DFT results

orthorhombic Rb$_{2}$CdAu$_{4}$Te$_{4}$ [C222] by r2SCAN+rVV10 -> theoretical density 7.23 g/cc, cohesive energy E$_{c}$ 3.01 eV/atom
Mg2RuZn [Fm-3m] by r²SCAN -> theoretical density 5.76 g/cc, cohesive energy E$_{c}$ 2.81 eV/atom, DOS at the Fermi level 0.40 per eV per atom
OsOF5 [Pnma] by r2SCAN+rVV10 -> theoretical density 5.47 g/cc, energy above the lowest-energy combination of other phases -44 meV per atom, cohesive energy E$_{c}$ 4.05 eV/atom
rhombohedral Cu$_{3}$FePdO$_{8}$ [R3m] by r²SCAN -> theoretical density 5.62 g/cc, energy above the lowest-energy combination of other phases 63 meV per atom, cohesive energy E$_{c}$ 4.05 eV/atom
tetragonal MnFeI$_{2}$F$_{2}$ [I4$_{1}$22] by r2SCAN+U -> theoretical density 4.88 g/cc, energy above the lowest-energy combination of other phases 63 meV per atom
hexagonal Cs$_{6}$PdPt$_{2}$ [P-62m] by GGA-PBE -> theoretical density 5.54 g/cc, cohesive energy E$_{c}$ 2.11 eV/atom
KLaTc2O6 [P4/mmm] by r²SCAN -> theoretical density 6.28 g/cc, cohesive energy E$_{c}$ 5.76 eV/atom
rhombohedral Cs$_{2}$GeTe$_{3}$O$_{12}$ [R-3m] by r²SCAN -> theoretical density 5.95 g/cc, energy above the lowest-energy combination of other phases -69 meV per atom, cohesive energy E$_{c}$ 3.99 eV/atom